| Compound | Symmetry | Case | Theory | Remark | Result |
|---|---|---|---|---|---|
| HfNb4MoN6 | R3 | W substitutional on Hf (WHf), 1 in 4 | DFT-PBEsol | - | density of states within about 0.4 eV of the Fermi energy 0.198 states/eV per atom |
| Ti2Nb2MoNi | P4mm | - | DFT-PBEsol | - | density of states within about 0.4 eV of the Fermi energy 1.077 states/eV per atom; Hill-averaged shear modulus GH 38.22 GPa; VRH Young's modulus 106.9 GPa; mixing energy relative to Ti4MoNi and Nb4MoNi in the P4/mmm structure -19.51 meV atom⁻¹; Hill-averaged Poisson ratio 0.399; longitudinal wave velocity of the polycrystalline aggregate 5.384 km/s |
| BaSrAu2Sn | C2 | - | DFT-PBEsol | - | density of states within about 0.4 eV of the Fermi energy 0.402 states/eV per atom; mixing energy relative to Ba2Au2Sn and Sr2Au2Sn in the Immm structure 9.152 meV atom⁻¹ |
| HfTaNb6 | Amm2 | - | DFT (r2SCAN) | - | density of states within about 0.4 eV of the Fermi energy 1.330 states/eV per atom |
| CaCr2B6 | Immm | neutral antisite Ca on the Cr sublattice (CaCr), 27-atom cell | DFT (LDA) | - | density of states within about 0.4 eV of the Fermi energy 0.368 states/eV per atom |
| Hf4MoC5 | R-3m | neutral vacant C site (VC) (site 2 of 3), 30-atom cell | DFT-PBEsol | - | density of states within about 0.4 eV of the Fermi energy 0.290 states/eV per atom |
| Cd2SnSiAs4 | I-42m | - | optB88-vdW | - | density of states within about 0.4 eV of the Fermi energy 0.162 states/eV per atom |
| FeCo6P4 | P-6m2 | neutral Co vacancy (4-fold site), 33-atom cell | DFT-PBEsol | not the ground state | density of states within about 0.4 eV of the Fermi energy 0.787 states/eV per atom; spin polarization near EF -32.24 %; M_tot per cell 6.297 Bohr magnetons; maximum spin magnetic moment on a single atom 2.702 Bohr magnetons |
| AgCu2 | Fd-3m | - | BEEF-vdW | - | density of states within about 0.4 eV of the Fermi energy 0.306 states/eV per atom |
| La6As2P3Se | P-1 | neutral antisite As on the P sublattice (AsP) (site 2 of 2), 36-atom cell | DFT-PBEsol | - | density of states within about 0.4 eV of the Fermi energy 0.231 states/eV per atom |
| FeNiZn2 | P4/mmm | - | DFT (r2SCAN) | - | density of states within about 0.4 eV of the Fermi energy 0.490 states/eV per atom; spin polarization near EF -37.71 %; maximum spin magnetic moment on a single atom 2.817 Bohr magnetons |
| Mo6IrCu | Pm-3 | - | optB86b-vdW | - | density of states within about 0.4 eV of the Fermi energy 1.009 states/eV per atom |
| WTi2Al3 | Amm2 | - | MS-PBEl | - | density of states within about 0.4 eV of the Fermi energy 0.698 states/eV per atom |
| L12 Ni3Ge | - | - | LDA (VWN) | - | density of states within about 0.4 eV of the Fermi energy 0.694 states/eV per atom |
| Ta3B2 | P4/mbm | Te substitutional on B (TeB), 1 in 12 | optB88-vdW | - | density of states within about 0.4 eV of the Fermi energy 0.272 states/eV per atom |
| ZrTiPd2 | P4/mmm | - | r2SCAN+SOC | - | density of states within about 0.4 eV of the Fermi energy 0.955 states/eV per atom |
| Cu3Sn | P6_3/mmc | - | DFT (LDA) | - | density of states within about 0.4 eV of the Fermi energy 0.266 states/eV per atom |
| IrRh6Zn | P4/mmm | neutral vacant Zn site (VZn), 32-atom cell | DFT-PBEsol | - | density of states within about 0.4 eV of the Fermi energy 1.126 states/eV per atom |
| Pd2Si | Fm-3m | Ga substituting for Si, 1 in 8 | revTPSS | - | density of states within about 0.4 eV of the Fermi energy 0.448 states/eV per atom |
| Nb5WC2N4 | P3m1 | - | rev-vdW-DF2 | - | density of states within about 0.4 eV of the Fermi energy 0.290 states/eV per atom |
| ZrPt7Ge2 | Fmmm | - | DFT (r2SCAN) | - | density of states within about 0.4 eV of the Fermi energy 0.259 states/eV per atom |
| δ-WN | P-6m2 | La substitutional on W (LaW), 25% La | DFT (LDA) | - | density of states within about 0.4 eV of the Fermi energy 0.360 states/eV per atom |
| TiMo3S6Te2 | P1 | neutral S vacancy (site 5 of 6), 24-atom cell | rVV10 | doubtful: it relaxed to a cell whose proportions differ from the given one's by over 8% | density of states within about 0.4 eV of the Fermi energy 0.565 states/eV per atom |
| Mo3W5N8 | C2/m | - | BEEF-vdW | - | density of states within about 0.4 eV of the Fermi energy 0.367 states/eV per atom |
| Y2RhSi3 | P63/mmc | Hf substituting for Y (next to 12 Si), 1 in 8 | DFT (r2SCAN) | - | density of states within about 0.4 eV of the Fermi energy 0.278 states/eV per atom |
| Mo3VSe6Te2 | Cm | - | optB88-vdW | - | density of states within about 0.4 eV of the Fermi energy 0.505 states/eV per atom |
| Ti5Ru4Zn | P4/mmm | neutral Ti vacancy (site 1 of 3), 40-atom cell | hybrid DFT (HSE06) | - | density of states within about 0.4 eV of the Fermi energy 0.297 states/eV per atom |
| ScHfPd4Si2 | Amm2 | In substitutional on Si (InSi) (next to 6 Pd and 3 Sc), 1 in 8 | SOGGA | - | density of states within about 0.4 eV of the Fermi energy 0.454 states/eV per atom |
| La2Pt3Al4Sn | P-4m2 | Pb substitutional on Sn (PbSn), 1 in 4 | DFT-PBEsol | - | density of states within about 0.4 eV of the Fermi energy 0.597 states/eV per atom |
| Ti3Ir2Pd | P4/mmm | neutral Ir vacancy, 24-atom cell | hybrid DFT (HSE06) | - | density of states within about 0.4 eV of the Fermi energy 0.656 states/eV per atom |
| MoCuAl4 | I4/mmm | - | DFT (r2SCAN) | - | density of states within about 0.4 eV of the Fermi energy 0.163 states/eV per atom |
| TiTaAl4 | I-4m2 | neutral vacant Al site (VAl) (next to 8 Al and 4 Ta), 24-atom cell | r2SCAN+D3(BJ) | - | density of states within about 0.4 eV of the Fermi energy 0.437 states/eV per atom |